CaSc2Te3 [P-3m1] was studied in HSE06 with spin-orbit coupling, where its log10 of the conduction electron concentration in cm⁻³ at 300 K (HSE06) equals 20.96.

Within r²SCAN, Be2 Cu1 Ga1 Se4 (102) [I-42m] is found to have a γ_surf of 0.48 J/m2.

SnAs4S7 [P-3m1] was studied in HSE06+D3, where its magnetic moment equals 0.00 μB/atom.

Within r2SCAN+rVV10, S4 Se1 Zn5 [I-4m2] is found to have a calculated bandgap of 2.41 eV.

Mg3 Mo4 Na2 O16 (111) [P1] was studied in r²SCAN, where its γ_surf equals 0.50 J/m2.

Within r²SCAN, the (102) surface of SrMnAsF [P4/nmm] is found to have an ionization potential (IP) of 3.42 eV.

Al1 Li1 O1 Y2 (101) [P4/mmm] was studied in r²SCAN, where its γ_surf equals 1.37 J/m2.

Sb2AsS2 [C2/m] (carriers: electrons) was studied in HSE06, where its smallest HSE06 direct gap between the first and second conduction bands near the band edge (up to 5 eV) equals 0.42 eV.